Simulation summary

r2SCAN+rVV10 predicts that an unsupported (010) nanosheet comprising 2 cationic layers of orthorhombic Pca21-ZrO2 (polar axis c, bare) (remark: not checked against measurements; the film left that phase as it relaxed, and what it became depends on the search) has an effective CN in cation plane 1, numbered from the surface inward and averaged over both faces of 4.7.
r2SCAN+rVV10 predicts that an isolated slab with 3 metal-atom layers built from bulk P21/c Hf0.5Zr0.5O2 in the (111) orientation (Hf and Zr in alternate planes, bare) (remark: not checked against measurements) has an effective CN in cation plane 1, numbered from the surface inward and averaged over both faces of 5.5 and an effective CN in cation plane 2, numbered from the surface inward and averaged over both faces of 6.7.
r2SCAN+rVV10 predicts that a (110) slab in vacuum with 5 cation layers cleaved from bulk rock-salt MgO (space group Fm-3m) (bare) (remark: not checked against measurements) has an effective CN in cation plane 1, numbered from the surface inward and averaged over both faces of 3.9, an effective CN in cation plane 2, numbered from the surface inward and averaged over both faces of 5.9 and an effective CN in cation plane 3, numbered from the surface inward and averaged over both faces of 6.0.
r2SCAN+rVV10 predicts that a freestanding HfO2 membrane with (110) faces and 6 cation layers, derived from the tetragonal P42/nmc polymorph (indexed on a 3.6 × 3.6 × 5.2 Å cell, with 2 × (O added as a peroxide) on each face per 26 Å² cell) (remark: not checked against measurements) has an effective CN in cation plane 1, numbered from the surface inward and averaged over both faces of 7.6, an effective CN in cation plane 2, numbered from the surface inward and averaged over both faces of 6.6 and an effective CN in cation plane 3, numbered from the surface inward and averaged over both faces of 6.8.
r2SCAN+rVV10 gives a freestanding anatase (I41/amd) TiO2 (001) slab with 6 cation layers (at +2% biaxial strain, bare) (remark: not checked against measurements) an effective CN in cation plane 1, numbered from the surface inward and averaged over both faces of 3.9, an effective CN in cation plane 2, numbered from the surface inward and averaged over both faces of 6.0 and an effective CN in cation plane 3, numbered from the surface inward and averaged over both faces of 6.0.
r2SCAN+rVV10 gives the 3-cation-layer free-standing (0001) slab of hexagonal wurtzite GaN (P63mc) (2×2 cell, with 1 × (N³⁻ added on the positive face and N³⁻ taken off on the negative face) per 35 Å² cell) (remark: not checked against measurements) a cation layer 1 effective coordination number (layers numbered from the +P face) of 3.7, a cation layer 2 effective coordination number (layers numbered from the +P face) of 3.9 and a cation layer 3 effective coordination number (layers numbered from the +P face) of 3.1.